[r2SCAN meta-GGA] Pca21-phase ZrO2 doped with 3.12% La and 3.12% Al (cation-site basis) and containing 1.56% compensating O vacancies (O-site basis), stress-free, one quasi-random Zr30LaAlO63 cell (remark: not checked against measurements): direction-averaged optical permittivity = 4.98
[optB88-vdW//r2SCAN+rVV10] bare Mo(110) slab, reaction MoOCl4 → MoCl4* + O* at a full inhibitor layer of butanal (bound by butanal → C4H7O* + ½ H2; 5.9 per nm²), 1.54 nm² cell (remark: not checked against measurements; a product has no bond to the surface, and might desorb): ΔE_rxn (separated reactants → adsorbed products) = -1.59 eV
[HISS] α-Al2O3, Se(O) center, net spin 1 μB at charge +3 and 0 μB at charge +2, in a metastable form at charge +3 (remark: one charge is never the lowest (negative U); such barriers missed their lab check, and real ones can be far lower): height of the crossing point above the initial-state minimum in the configuration coordinate diagram, hole capture at q = +2 = 0.01 eV, Marcus activation energy for hole capture by the defect in charge state +2 = 0.00 eV
[transition-state theory on ωB97M-V//PBE0-D3(BJ) with Lindemann falloff] the gas-phase reaction Al(CH3CH(CH3)O)(C2H5)2 → AlH(CH3CH(CH3)O)(C2H5) + C2H4 (remark: this method missed its lab check on main-group rates): log₁₀ of the unimolecular rate constant k_uni (s⁻¹) at 300 °C in 100 Pa of N2 = -1.4
[r2SCAN on HSE06 geometries] cubic Y2O3, N(O) center, charge +3, spin 1, about C1 symmetry (remark: such values missed their lab check; this charge is never the stable one; not corrected for spin contamination): spin-spin dipolar zero-field splitting parameter D = 36350 MHz, magnitude of the zero-field splitting parameter E (spin-spin contribution only) = 233 MHz
[rev-vdW-DF2] unfunctionalized TiN(100), ordered monolayer of the carboxylic acid C13H26O2 (R-COOH → RCOO* + ½ H2, R = dodecyl), 3.2 molecules per nm², 2 per cell (remark: this kind of calculation missed its lab check; such changes were mostly too negative): work function change upon coating = 0.20 eV
[r2SCAN+rVV10] clean (110)-oriented RuAl surface, C atom (in C2H5; bonded to 3 H and C, and to Ru of the surface) of reacted ZnEt2 (split into C2H5Zn (on Ru) and C2H5 (on Ru)), coverage 1.00 per nm² (remark: other products may be lower): shortest C–H bond = 1.09 Å, longest C-H bond distance = 1.19 Å, length of the C–C bond = 1.50 Å, C–Ru bond length to the surface = 2.36 Å, height h above the top non-H atom of the adsorbate-free slab = 2.5 Å
[r2SCAN on r2SCAN+rVV10 geometries] Ir(111) (clean surface), Cl atom (in Cl3Hf; bonded to Hf, and to Ir of the surface) of the adsorbed product of the step HfCl4 → HfCl3* + Cl*, coverage 0.98 per nm² (remark: the product may have lower forms): Bader atomic charge q(Cl) in the electronic ground state = -0.53 e, Bader charge on core-ionised Cl, counting the hole's positive charge = 0.00 e, core-hole-induced increase in the adsorbate's Bader electron count (overestimates CT) = 0.60
[ωB97M-V//ωB97X-D3(BJ)] the gas-phase dissociation Ga(CH2Ph)Cl2⁻ → Ga(CH2Ph)Cl + Cl⁻ (remark: not checked against measurements): reaction energy for dissociation at 0 K = 2.10 eV
[PBEsol on r2SCAN+rVV10 geometries] unsupported (011) thin film of polar orthorhombic HfO2 (space group Pmn21) with a thickness of 5 metal-atom layers, indexed on a 3.4 × 5.1 × 3.8 Å cell, with 4 H2O taken up on each face per 43 Å² cell, faces named by its polarization as cut (remark: not checked against measurements): E_rel of the parent crystal (reference: bulk monoclinic P21/c) = 115.1 meV per cation
[rev-vdW-DF2 on r2SCAN+rVV10 geometries] hydrogenated amorphous silicon carbide (SiC:H) with 42% H (modelled as Si40C44H60), one NH3 molecule, at one cell's bottleneck, centred 1.47 Å from the nearest atom of the undisturbed glass, closest contact H to H 1.58 Å (remark: not checked against measurements; the glass is a bond-switching model; a lower path may be missing): overall permeation barrier along the optimal minimum-energy path (MEP) through the glass, referenced to the isolated gas species = 1.91 eV, diffusion activation energy ED (maximum along the most favourable pathway through the glass, measured from the most stable site) = 1.83 eV
[r2SCAN meta-GGA] beta-Si3N4, P(N) center, charge 0, on the N site with 3 Si at 1.73 to 1.74 Å (remark: such values missed their lab check; the frozen core may make Si's shifts 10 to 20% too large): initial-state Si 2p core-level binding energy shift relative to the pristine crystal, averaged over 2 atoms at 2.1 Å from the defect center (lower value of 2 inequivalent site types at that distance) = -0.41 eV, initial-state Si 2p core-level shift (CLS, binding-energy scale) from pristine bulk for one atom in the shell 2.1 Å from the defect center, higher in value of the shell's 2 site classes = -0.20 eV, ΔEB(Si 2p) w.r.t. perfect bulk (initial-state approx., 1 atom, 3.0 Å from defect center) = 0.14 eV, initial-state Si 2p BE shift vs. the perfect crystal (avg. of 2 atoms, 3.4 Å from defect center) = 0.10 eV, initial-state Si 2p BE shift vs. the perfect crystal (avg. of 2 atoms, 4.2 Å from defect center) = -0.16 eV
[rev-vdW-DF2//r2SCAN+rVV10] Si(100) (2×1) surface with two H per dimer, one on each dimer atom, reaction Si-H* + SiMe3(OMe) → Si-SiMe3* + MeOH (ligand exchange on a hydrogen-ended surface), 1.18 nm² cell (remark: not checked against measurements): activation barrier relative to the adsorbed state = 1.88 eV, ΔETS with reactants at infinite separation as reference = 1.53 eV, reverse barrier from the adsorbed products = 1.20 eV, overall kinetic barrier for reaction and desorption (largest cumulative climb between any state and a later one) = 1.88 eV
[PBEsol on rescaled r2SCAN geometries] CuAl2 (space group I4/mcm), C-C pair (interstitial C), θ phase structure, 96-site supercell, 5.16 Å apart, sharing no host neighbours, each C beside 4 Al (remark: not checked against measurements; may not be converged with the k-mesh): binding energy of the complex (positive if association is favoured) = 0.004 eV
[PBEsol on rescaled r2SCAN geometries] additional H atom in a-TaN, mean over cells, most stable site half filled in equilibrium with ideal H2 gas (remark: not checked against measurements; a learned potential made the glass): log₁₀ P (gas pressure P in bar) at 25 °C = -6.8, log₁₀ P (gas pressure P in bar) at 100 °C = -4.1, log₁₀ P (gas pressure P in bar) at 400 °C = 0.9
[HSE06 hybrid DFT] Pca21-phase ZrO2 doped with 6.25% Gd and 6.25% Sc (cation-site basis) and containing 3.12% compensating O vacancies (O-site basis), stress-free, one quasi-random Zr28Gd2Sc2O62 cell, single domain, axis 1 the long one and 3 along the polarization as counted from fluorite (remark: not checked against measurements; a more distorted form of the stress-free polar phase is lower): elastic constant C11 = 324 GPa, elastic constant C22 = 376 GPa, elastic constant C33 = 386 GPa, elastic constant C23 = 128 GPa, elastic constant C13 = 103 GPa, elastic constant C12 = 130 GPa
[r2SCAN meta-GGA] Pd3P (palladium phosphide) (space group Pnma), r2SCAN structure, axes c < a < b: ballistic conductance per unit area across the (001) plane = 0.446 ×10¹⁵ S/m², ballistic conductance per unit area across the (100) plane = 0.441 ×10¹⁵ S/m², ballistic conductance per unit area across the (010) plane = 0.389 ×10¹⁵ S/m², ballistic conductance per unit area across the (110) plane = 0.442 ×10¹⁵ S/m², ballistic conductance per unit area across the (101) plane = 0.434 ×10¹⁵ S/m², ballistic conductance per unit area across the (011) plane = 0.427 ×10¹⁵ S/m²
[ωB97M-V/SMD//B3LYP-D4] 1st TS for Si-O cleavage with NH2O⁻(aq) as the etching species and the Si(OH)3-OSiH3 cluster standing in for SiO2, 3 further explicit waters, etchant at 1 mol/L, associative path; at this point: Si-O forms: Si-O Wiberg bond order (bond to the leaving group) = 0.62, IAO partial charge of the central Si = 1.87 e, charge of the departing O atom in the intrinsic atomic orbital basis = -1.04 e, Wiberg bond index of the forming Si–O bond = 0.24
[r2SCAN + T-matrix and Boltzmann transport] 3C-SiC (space group F-43m), As on Si's site, charge +1, no free-carrier scattering, 1e20 defects/cm³ (remark: this method missed its lab check on dopants that give free carriers; may not be converged in the phonon mesh): κL (300 K, defect mass perturbation only) = 264 W m-1 K-1
[r2SCAN meta-GGA] non-crystalline In–Ga–Zn oxide with [In]:[Ga]:[Zn] = 3:1:2, Zn atom (bonded to 4 O at 1.88 to 2.02 Å), defect-free, quenched sample 5 (remark: such values missed their lab check; a learned potential made the glass; the sign means little, as η is near 1): C_Q(⁶⁷Zn) = 15.9 MHz, EFG asymmetry parameter η = 0.96
[r2SCAN meta-GGA] CaF2 (space group Fm-3m), interstitial Cu (remark: this charge state isn't settled): distance between Cu and its nearest neighbor F in the +2 charge state = 1.98 Å, distance between Cu and its nearest neighbor F in the +1 charge state = 2.28 Å
[DFT (PBEsol)] wurtzite-type GaN with magnesium substituted on 33.3% and niobium on 16.7% of the cation sites, stress-free, one quasi-random Ga24Mg16Nb8N48 cell, uniform polarization reversal through the layered hexagonal structure (remark: the same calculation in r2SCAN+rVV10 missed its lab check; real films switch at far lower fields): theoretical intrinsic coercivity from the steepest slope of the polarization-reversal path, forward = 11.1 MV/cm, backward intrinsic coercive field (maximum-slope estimate from the switching path) = 13.7 MV/cm
[r2SCAN on r2SCAN+rVV10 geometries] clean Ge(100)-p(2×2) with buckled dimers, surface Ge atom (bonded to 3 Ge, and to Al of the adsorbate; 0.2 Å below the adsorbate-free surface's top heavy atom; one of 2 alike) beside reacted AlMe2Cl (split into CH3AlCl (on Ge) and CH3 (on Ge)), coverage 0.78 per nm² (remark: other products may be lower): Bader atomic charge q(Ge) in the electronic ground state = -0.42 e, Bader charge on core-ionised Ge, counting the hole's positive charge = -0.65 e, spread of the Ge 3d5/2 initial-state shifts across like atoms (highest minus lowest) = 0.19 eV
[HSE06 (partly with r2SCAN force constants) + T-matrix and Boltzmann transport] zinc blende Ge0.5Si0.5, P(Si) center, ordered model, charge +1, no free-carrier scattering, 1e20 defects/cm³, 300 K, relaxation-time approximation (remark: the same calculation in r2SCAN missed its lab check on dopants that give free carriers; the real, disordered material conducts heat much less well): phonon frequency f_50 at 50% of the accumulated κph = 2.0 THz, mean free path below which phonons carry 50% of the heat = 930 nm
[r2SCAN+rVV10//rev-vdW-DF2] bond scission of adsorbed SiH3SiHSiH3 that gives SiH3SiH* and SiH3* on the Si-terminated (111) surface of CoSi2 (remark: the same calculation in rev-vdW-DF2 missed its lab check; a bond is so stretched that an adsorbate may be little more than its pieces; the saddle has no imaginary mode on a rigid slab): barrier height from the adsorbed reactant to the transition state = 0.14 eV
[B2GP-PLYP-D3(BJ)//ωB97X-D3(BJ)] gas-phase dissociative electron attachment e⁻ + n-C3F7 → C3F6⁻ + F, parent molecule: heptafluoropropyl radical (remark: not checked against measurements): thermochemical threshold Eth(0 K) = 2.21 eV
[r2SCAN-D4/SMD//B3LYP-D4 with 12 explicit outer waters] the aqueous equilibrium [Ce(H2O)8]³⁺ + C4H4O6²⁻ ⇌ [Ce(C4H4O6)(H2O)6]⁺ + 2 H2O, ligand, in any protonation state: L-tartrate (remark: the same calculation in ωB97M-V/SMD missed its lab check; the method's mean absolute error on like measurements is 1.9 log units; Ce's f orbital was held fixed, which can move it by several kJ/mol): log10 of the complex formation constant at 25 °C = 4.8
[scalar-relativistic r2SCAN] single gas-phase pair of neutral Ca and Br atoms, lowest electronic state found, spin-unrestricted: 2M_S at R = 2 Å = 1, 2M_S at R = 2.2 Å = 1
[scalar-relativistic LDA] single gas-phase pair of neutral Cl and Br atoms, lowest electronic state found, relative to the separate atoms (remark: not checked against measurements): interaction energy at a separation of 1.8 Å = -1.695 eV, interaction energy at a separation of 2 Å = -3.196 eV
[r2SCAN meta-GGA] non-crystalline In–Ga–Zn oxide with [In]:[Ga]:[Zn] = 2:1:2, Ga atom (neighbours O at 1.82, 1.86 and 1.89 Å; nearest metal Zn at 2.57 Å; 4.32 Å from the defect) with the most spin in its sphere at an O vacancy holding one H (charge 0; as H on metal; the missing O was bonded to 2 In and 2 Zn; nearest metals Zn at 1.9 Å, In at 2.1 Å, In at 2.3 Å, Zn at 2.4 Å and Ga at 2.7 Å) (remark: not checked against measurements; a learned potential made the glass; it may ionize in a larger cell; this method's Ga and In couplings were 30 to 70% too small in two measured radicals; the isotropic part lacks core polarization; this form is never the stable one in HSE06): ⁶⁹Ga Fermi-contact hyperfine constant = 2399 MHz, principal value of A(⁶⁹Ga) with the smallest magnitude = 2328 MHz, ⁶⁹Ga hyperfine principal value (intermediate in magnitude) = 2329 MHz, largest-magnitude principal value of the ⁶⁹Ga hyperfine tensor = 2541 MHz
[r2SCAN+rVV10] bare Ru(0001) slab, reaction HfCp(NMe2)3 → C11H22HfN3* + H* (by C-H scission; HfCp(NMe2)3 = (cyclopentadienyl)tris(dimethylamido)hafnium) at a full inhibitor layer of ethanethiol (bound by EtSH → C2H5S* + ½ H2; 6.3 per nm²), less one molecule per cell,, 1.57 nm² cell (remark: an unconfirmed saddle; the inhibitors move aside, over an unknown barrier): length of the reacting C–H bond in the transition-state structure = 2.06 Å, length of the reacting H–Ru bond in the transition-state structure = 3.42 Å, length of the reacting C–Ru bond in the transition-state structure = 3.80 Å
[B3LYP-D4/C-PCM with no outer waters] aqueous [CrCl3(H2O)3], octahedral, quartet: oxygen–hydrogen bond length for the most positive hydrogen = 0.973 Å, ZPE = 205.5 kJ mol⁻¹, co-ordination number of the chromium centre = 6